DFT results

Within r2SCAN meta-GGA, BaSr6Mg (Amm2) is found to have a site-projected magnetic moment of Ba of -0.07 Bohr magnetons and a site-projected magnetic moment of Mg of -0.04 Bohr magnetons.

Within r2SCAN+rVV10, C11H15ClN4O (P-1) is found to have a N 2p electron count per atom (filled states) of 3.9, a nitrogen 2p band centre (filled states only, valence band top at zero) of -4.54 eV, a Cl 3p electron count per atom (filled states) of 5.1 and a chlorine 3p band centre (filled states only, valence band top at zero) of -3.38 eV.

La8SiSe4S3 (R-3m) was studied in r2SCAN+rVV10, where its ΔHf equals -2.19 eV/atom.

Within r2SCAN meta-GGA, TaV4Mn5 (P4/mmm) is found to have a Ta 5d partial density of states at the Fermi level per eV per Ta atom of 0.48, a V 3d partial density of states at the Fermi level per eV per V atom of 0.55 and a Mn 3d partial density of states at the Fermi level per eV per Mn atom of 0.31.

C17H13ClFNO3 (P-1) was studied in r2SCAN+rVV10, where its ΔHf equals -0.17 eV/atom.

Within r2SCAN meta-GGA, CeScSi-type GdTiGe is found to have an average interband contribution to Im(ε) in the 800–2500 nm range of 19.

Within r2SCAN meta-GGA, CePaCo2P2 (P-3m1) is found to have a principal EFG component Vzz at the Co site of 6.86 ×10²¹ V/m², a (Vxx − Vyy)/Vzz at the Co site of 0.00, an absolute value of the nuclear quadrupole coupling constant of cobalt of 69.7 MHz, a highest ν_NQR(Co) of 14.9 MHz, a principal EFG component Vzz at the P site of -0.66 ×10²¹ V/m² and a (Vxx − Vyy)/Vzz at the P site of 0.00.

Within r2SCAN+rVV10, Sr3InO (C2/c) is found to have a C_abs/V of a small sphere in water (400–700 nm) of 37 μm²/μm³ and a C_abs/V of a small sphere in water (700–1350 nm) of 12 μm²/μm³.